## ordered Mg4Ta0.5Nb1.5O9 [P3, trigonal]
HSE06 hybrid DFT results
energy of mixing from Mg4Ta2O9 and Mg4Nb2O9 in the P-3c1 structure: -0.170 meV/atom